Computed values

Within GGA-PBEsol, K4CdAs2 [R-3m] (remark: without LO-TO splitting) is found to have an ω_max(Γ) of 257 1/cm.
Within SevenNet-l3i5 (machine-learned potential), B3AlP3Sb [Cm] is found to have a V/N of 15.1 A^3/atom.
Within HLE17, Ca2BaS3 [P-3m1] is found to have a hole effective mass m_h* harmonically averaged over directions of 0.731 m₀.
Hg2CdMgSe4 [I-42m] was studied in GGA-PBEsol, where its VRH shear modulus G equals 14.49 GPa, its modulus of elasticity (Hill average) equals 39.66 GPa, its second-order elastic constant C11 equals 61.58 GPa, its second-order elastic constant C12 equals 45.45 GPa and its second-order elastic constant C13 equals 44.50 GPa.
Fe6SnGe [P4/mmm] (on the lattice of Fe6AlGe) was studied in BEEF-vdW, where its net magnetic moment μ equals 1.60 μ_B/atom.
Within r²SCAN, Sc2NbSiO7 [Cm] is found to have a formation energy from the elements of -3.23 eV/atom.
Within SOGGA, Al5Rh3 [Cmm2] (with the lattice vectors of Ag3Al5) is found to have a N(E) within ~0.2 eV of E_F of 0.499 states/eV per atom.
Ga4HgP4Se [R3m] (biaxially strained by -0.75% in the (0001) plane) was studied in r²SCAN+D3(BJ), where its energy difference ΔE with respect to the unstrained lattice equals 1.298 meV per atom and its avg. in-plane stress (+ = tension) equals -1.327 GPa.
Within r²SCAN, PbLi2Rb2O4 [C2/m] is found to have a formation energy from the elements of -1.58 eV/atom.
Within r²SCAN+rVV10, PtSnS2Se2 [C2/m] (under uniaxial strain of +1.6% in the [001] direction) is found to have a computed direct gap E_g,dir of 1.110 eV.
Within r²SCAN+D3(BJ), Na2MgZnSb2 [P-4m2] is found to have a computed band gap of 0.83 eV.
Within PET-OMAD-S (machine-learned potential), Ni2Ga2Al [P-3m1] (-0.5% biaxial strain in the (0001) plane) (remark: without LO-TO splitting) is found to have an ω_max(Γ) of 365 1/cm.